Simulation summary

With rev-vdW-DF2, we obtain for Ti(cyclo[CCHCHCHCHCH]) adsorbed on Al-terminated γ-TiAl(110) a shortest bond between an Ti atom of the adsorbate and an Ti atom of the surface of 2.63 Å, a nearest-neighbour Ti_ads–Al_surf distance of 2.73 Å, a nearest-neighbour C_ads–Al_surf distance of 2.01 Å, a longest intra-adsorbate Ti-C bond length of 2.40 Å and a longest C-C bond length in the adsorbate of 1.46 Å.

Calculations on Ti(CH3CH(CH3)O)(CH3C(CH3)O) adsorbed on Al-terminated Al3Ti(110) with rev-vdW-DF2 (remark: the program warned about an electronic state) yield a shortest bond between an Ti atom of the adsorbate and an Ti atom of the surface of 2.63 Å, a nearest-neighbour Ti_ads–Al_surf distance of 2.73 Å, a nearest-neighbour O_ads–Al_surf distance of 1.92 Å, a nearest-neighbour C_ads–Al_surf distance of 2.13 Å, a longest C-C bond length in the adsorbate of 1.52 Å and a longest intra-adsorbate Ti-O bond length of 1.99 Å.